Calculated properties

We ran rev-vdW-DF2 on Ta3ZrW2 (space group P4/mmm, no. 123) (+1% uniaxial strain along [001]) and found that its density of states within about 0.2 eV of the Fermi energy is 0.963 states/eV per atom. When Cd2Ge2PSbAs2 (space group C2, no. 5) is calculated with DFT-HSE06, the calculated band gap Eg is 0.55 eV. We ran WC on TiRuCN (space group I-4m2, no. 119) and found that its calculated band gap Eg is 0.00 eV. We ran DFT-r2SCAN on CdAlSiN3 (space group P21) (+3% biaxial strain in the (100) plane) and found that its frequency of the lowest Γ-point optical mode (negative values denote imaginary frequencies) is 108.8 cm^-1. We ran DFT-PBEsol on Ca3SnF2 (space group Cmcm, no. 63) (+1.6% biaxial strain in the (001) plane, other dimensions held) and found that its energy relative to the unstrained structure is 3.322 meV atom⁻¹ and its average in-plane stress (σxx + σyy)/2 (tensile > 0) is 1.438 GPa. When HfSi2GeO8 (space group Cmmm, no. 65) is calculated with DFT-PBEsol, the effective mass of electrons is 0.43 m_0. When Zr6AuSn (space group Pm-3, no. 200) is calculated with DFT-PBEsol, the density of states within about 0.2 eV of the Fermi energy is 0.541 states/eV per atom, the GH is 64.71 GPa, the Hill Young's modulus EH is 164.7 GPa, the single-crystal elastic constant C11 is 235.9 GPa, the single-crystal elastic constant C12 is 62.95 GPa and the single-crystal elastic constant C44 is 53.21 GPa. When L12 TiPt3 (at 12 GPa) is calculated with DFT-r2SCAN (remark: without LO-TO splitting), the highest-frequency Γ mode without LO–TO splitting is 197 cm^-1. We ran DFT-PBEsol on InGa5AlP7 (space group R3m, no. 160) and found that its bulk modulus B is 82 GPa. We ran optPBE-vdW on NbMoSSe3 (space group P3m1) (remark: without LO-TO splitting) and found that its highest-frequency Γ mode without LO–TO splitting is 399 cm^-1. We ran DFT-PBEsol on Mg2HgZn2Se5 (space group R3m) and found that its Debye temperature ΘD from the average sound velocity is 211.8 K. We ran DFT-PBEsol on Al2S2Se (space group Imm2, no. 44) (remark: without LO-TO splitting) and found that its highest-frequency Γ mode without LO–TO splitting is 436 cm^-1. When Y2RuSi (space group Amm2) is calculated with HISS, the density of states within about 0.2 eV of the Fermi energy is 0.267 states/eV per atom and the mean magnitude of the group velocity on the Fermi surface is 3.679 10⁵ m/s. We ran DFT-HSE06 on Cs2La2SSe3 (space group P3m1, no. 156) (+1.5% biaxial strain in the (0001) plane) and found that its calculated min. direct gap is 3.430 eV. When MgN6 (space group Fddd, no. 70) is calculated with DFT-HSE06 (remark: doubtful: it relaxed to a cell whose proportions differ from the given one's by over 8%), the mean atomic volume is 18.9 Å^3/atom. When InGa2AlAs4 (space group R3m, no. 160) is calculated with DFT-PBEsol (remark: without LO-TO splitting), the highest-frequency Γ mode without LO–TO splitting is 360 cm^-1.